Computed values

When orthorhombic ordered Ge0.4Si0.6 (Imm2, No. 44) is calculated with r2SCAN, the cell parameter a is 3.906 angstrom, the cell length b is 3.908 angstrom, the c lattice constant is 27.60 angstrom, the density ρ is 3.619 g/cm³, the mean nearest-neighbor separation is 2.384 angstrom and the shortest bond length from Si to its first coordination sphere is 2.367 angstrom.
When trigonal In2Ga3AlN6 (P3m1, No. 156) ((11-20) biaxial strain, ε = -1.6%) is calculated with PBE, the cell parameter a is 3.289 angstrom, the c lattice constant is 16.05 angstrom, the density ρ is 5.988 g/cm³, the mean nearest-neighbor separation is 1.963 angstrom, the shortest bond length from N to its first coordination sphere is 1.881 angstrom and the longest N bond length in the first coordination shell is 2.177 angstrom.
When monoclinic Pt2PdNiSi4 (Pm, No. 6) ((001) biaxial strain, ε = +2%) is calculated with PBEsol, the cell parameter a is 5.550 angstrom, the cell length b is 3.579 angstrom, the c lattice constant is 5.773 angstrom, the density ρ is 9.668 g/cm³, the mean nearest-neighbor separation is 2.377 angstrom and the shortest bond length from Si to its first coordination sphere is 2.342 angstrom.
We ran PET-OMat-S (machine-learned potential) on CuAu-ordered Ga0.5Al0.5As (P-4m2, No. 115) (uniaxial strain ε = +2% along [001]) (remark: without LO-TO splitting) and found that its top zone-centre optical mode is 357 cm^-1.
We ran PET-OMAD-S+D3(BJ) (machine-learned potential) on SnNCl (P3m1) (-2% uniaxial strain along [1-100]) and found that its strain energy per atom is 2.479 meV atom⁻¹ and its uniaxial stress σ (positive in tension) is -2.412 GPa.
When monoclinic ordered Mg0.5Zn0.5O (Pm, No. 6) ((001) biaxial strain, ε = -0.75%) is calculated with PBE, the cell parameter a is 5.193 angstrom, the cell length b is 3.277 angstrom, the c lattice constant is 11.46 angstrom, the density ρ is 4.145 g/cm³, the mean nearest-neighbor separation is 1.986 angstrom and the shortest bond length from Mg to its first coordination sphere is 1.974 angstrom.
We ran r²SCAN+rVV10 on Sn2SeTe3 (P3m1) and found that its density ρ is 6.365 g/cm³, its mean nearest-neighbor separation is 2.951 angstrom, its cell parameter a is 4.051 angstrom, its c lattice constant is 12.83 angstrom and its ⟨d⟩ from the Sn site to its 6 NNs is 3.047 angstrom.
When rhombohedral NaNbS3 (R3c, No. 161) is calculated with PBEsol, the harmonic average of the effective mass of holes over crystal directions is 0.812 m0.
When tetragonal MnAu2 (I4/mmm, No. 139) is calculated with PBEsol, the free-carrier plasma energy in the c direction is 6.198 eV, the direction-averaged resistivity scaling figure of merit (ρ0λ) is 11.61 10⁻¹⁶ Ω m², the basal-plane ρλ is 10.90 10⁻¹⁶ Ω m² and the ρλ product along [001] is 13.37 10⁻¹⁶ Ω m².
When trigonal ordered SnS0.5Se1.5 (P-3m1, No. 164) ((0001) biaxial strain, ε = -3%) is calculated with PBE+D3(BJ), the strain perpendicular to the (0001) plane is 2.829 %.
We ran r²SCAN+rVV10 on Sn3GeSe4 (Pm) (-0.5% biaxial strain in the (001) plane) and found that its cell parameter a is 4.552 angstrom, its cell length b is 4.023 angstrom, its c lattice constant is 11.41 angstrom, its density ρ is 5.917 g/cm³, its mean nearest-neighbor separation is 2.681 angstrom and its shortest bond length from Sn to its first coordination sphere is 2.733 angstrom.
We ran PET-OMat-S (machine-learned potential) on orthorhombic ordered Hf0.5Zr0.5O2 (Pmmn, No. 59) ((001) biaxial strain, ε = -0.8%) and found that its strain energy per atom is 2.537 meV atom⁻¹ and its mean in-plane normal stress in the tension-positive convention is -4.518 GPa.
We ran PBEsol on orthorhombic Co2AlO4 (Imma, No. 74) (remark: not the ground state) and found that its net magnetic moment μ is 0.43 μB per atom.
When orthorhombic Ti2NiAl3 (Pmm2, No. 25) is calculated with EAM (force field), the cell volume per atom is 16.1 Å³/atom.
We ran PET-MAD-S 1.6 (machine-learned potential) on tetragonal Th3Al2 (P4/mbm, No. 127) (remark: without LO-TO splitting) and found that its top zone-centre optical mode is 306 cm^-1.
We ran r2SCAN on MoSiC2 (P-4m2) (+2% biaxial strain in the (001) plane) and found that its cell volume per atom is 12.0 Å³/atom.